HSE03 run on HgMg2O4Zn (space group P4/mmm) finished: calculated electronic band gap = 0.00 eV